Calculated properties

When Se substituting for N in Hf5BN4 (space group I4/m) (1 in 12) is calculated with BLYP (remark: doubtful: it includes the strain energy of another functional's geometry), the ΔE_sub is 4.43 eV.

When a Zr-on-Ta substitution (Zr_Ta) in Mg₂TaN₃ (space group C2/m, No. 12) (substituted fraction x = 1/6) is calculated with hybrid DFT (HSE06), the computed widest gap in the density of states around EF is 2.245 eV and the computed ε(lowest unoccupied) − ε(highest occupied) is 0.000 eV.

When Ni2Cu (space group I41/amd) is calculated with EAM (force field), the mean atomic volume is 11.4 Å³ per atom.

We ran DFT-PBEsol on Y₅ScP₂As₃Sb (space group Cm, No. 8) and found that its DOS near EF (about ±0.4 eV) is 0.142 states/eV per atom, its arithmetic mean of the Voigt and Reuss shear moduli is 51.56 GPa, its E_Hill is 127.9 GPa, its highest phonon frequency at q = 0 for the cell used in the calculation is 289.6 1/cm, its ΔH_mix relative to Sc₆P₂As₃Sb (C2/m) and Y₆P₂As₃Sb (C2/m) is 23.61 meV/atom and its Poisson's ratio (Hill) is 0.240.

When TaCo₄Al₃ (space group I4/mmm, No. 139) is calculated with HSE12, the DOS near EF (about ±0.2 eV) is 0.293 states/eV per atom, the spin polarisation near the Fermi level is -34.74 % and the highest spin magnetic moment among all atomic sites is 1.168 μB.

When the (110) surface of Fr5HF4 (space group I4/m) (13.7 Å film) is calculated with HSE12+SOC, the computed minimum direct energy gap is 3.837 eV.

When Na₂OsRuF₁₂ (space group C2, No. 5) is calculated with hybrid DFT (HSE06) (remark: doubtful: it includes the strain energy of another functional's geometry), the ΔH_mix relative to NaRuF₆ (P312) and NaOsF₆ (P312) is 0.049 meV/atom.

We ran hybrid DFT (HSE06) on the (11-20) surface of BaSrSbI (space group R3m, No. 160) (film thickness 7.3 Å) and found that its computed minimum direct energy gap is 1.199 eV.